Formula, System, Functional, Remark, Arrhenius activation energy referenced to the adsorbed state at 250 °C [eV], "log k (base 10, k in s⁻¹) for the surface reaction from the adsorbed state at 250 °C", "lg(k_rev/s⁻¹), T = 250 °C", log10 of the reactive uptake coefficient at 250 °C
methylated a-SiO₂ (SiOCH model) with 2.8 Si-CH₃ and 1.4 OH per nm², "reaction [C8H17O3P]H* + RuO4 → [C8H17O3P]ORuO2(OH)* at a full inhibitor layer of octylphosphonic acid (bound by OctPO3H2 + OH* → PC8H18O3* + H2O; 0.7 per nm²), 10 Pa gas pressure, 1.45 nm² cell", transition-state theory on rev-vdW-DF2//r2SCAN+rVV10, not checked against measurements; one patch of a glass that a learned potential made; the slab may have a lower form; with estimated vibrations, 0.72, 5.3, -2.3, -8.3